the aqueous cleavage of the Si-Ge bond of SiH2(GeH3)-GeH3 (a cluster model of SiGe) by water (4 further explicit waters, in pure water, direct path with no adduct) was studied in ωB97M-V/SMD//B3LYP-D4 (remark: this method missed its lab check), where its Gibbs energy of the reactant complex relative to the separated reactants (25 °C) equals 22.0 kJ/mol, its Gibbs energy of the first transition state relative to the separated reactants (Si-O forms, Si-Ge breaks and H transfer, 25 °C) equals 119.2 kJ/mol, its Gibbs energy of the intermediate relative to the separated reactants (with the bond broken and a new group on the center, 25 °C) equals 96.8 kJ/mol, its Gibbs energy of the second transition state relative to the separated reactants (2 H transfers, 25 °C) equals 105.9 kJ/mol and its Gibbs energy of the product complex relative to the separated reactants (25 °C) equals -27.8 kJ/mol. The reaction Ge-Ge + HF → Ge-F + H-Ge of one molecule with one Ge-Ge bond in GeSe with an amorphous structure (at one 2.5 Å bond picked for a low product, with the attacked Ge bonded to 3 Se and 1 Ge, and the leaving Ge to 4 Ge at angles of 82°, 107° and 112° to the bond, before the molecule comes) was studied in r2SCAN+rVV10 (remark: a learned potential made the glass), where its Bader charge of the attacked Ge equals 0.71 e and its Bader charge of the leaving Ge equals 0.08 e. Within ωB97M-V//r2SCAN+rVV10, O₂ adsorbed on hydroxylated α-quartz SiO₂(10-10) (7.6 vicinal SiOH nm⁻²) (molecular adsorption, coverage 0.76 nm⁻²) (remark: the same calculation in r2SCAN+rVV10 missed its lab check) is found to have an adsorption energy (negative if bound) of -0.13 eV. the aqueous reaction of H₃PO₄ with SiF₃–NHSiF₃ (a molecular model of silicon nitride) to cleave the Si–N linkage (with 3 extra explicit water molecules and 1 M etchant, via an associative route) was studied in LC-ωPBE-D3(BJ)/SMD//B3LYP-D4 (remark: this method missed its lab check), where its Gibbs energy of the third intermediate relative to the separated reactants (adduct, 25 °C) equals -18.5 kJ/mol, its Gibbs energy of the fourth transition state relative to the separated reactants (Si-N breaks and H transfer, 25 °C) equals -1.5 kJ/mol and its Gibbs energy of the product complex relative to the separated reactants (25 °C) equals -15.8 kJ/mol. An ordered monolayer of the carboxylic acid C13H10O2 (R-COOH → RCOO* + ½ H2, R = biphenyl-4-yl) on bare Au(111) (4.58 molecules per nm², 2 per cell) was studied in rev-vdW-DF2 (remark: this kind of calculation missed its lab check; such changes were mostly too negative; without the herringbone reconstruction), where its change in work function on coating equals -1.17 eV. Si/Ce co-doped orthorhombic Pbcn HfO₂ with 3.12% Si and 3.12% Ce on the cation sites (stress-free, Hf₃₀SiCeO₆₄ SQS supercell, one configuration) was studied in LDA (remark: not checked against measurements), where its energy relative to the polar Pca21 phase equals 98.2 meV per formula unit. The band of the Ge-H stretch of GeH bonded to Ge and two Si (one mode per cell) at the reacting site after the step O-H* + MoO2Cl2 → O-MoO2Cl* + HCl on Si0.5Ge0.5(100), with OH on each dimer's Si and H on its Ge, on alternate sides of the row (1.2 nm² cell) was studied in PBEsol (remark: one random arrangement of the alloy; the product may have lower forms), where its mean length of the stretching bonds equals 1.545 Å. Y on Ti's site in anatase TiO2 [I41/amd] (net spin 2 μB at charge +1 and 1 μB at charge 0) was studied in HSE06 (remark: the same atoms are lower as another defect; the host also self-traps holes; from an extrapolated curve; such barriers missed their lab check, and real ones can be far lower), where its classical capture barrier from the configuration-coordinate curves (hole capture at charge 0) equals 0.04 eV and its Marcus capture barrier (hole capture at charge 0) equals 0.05 eV.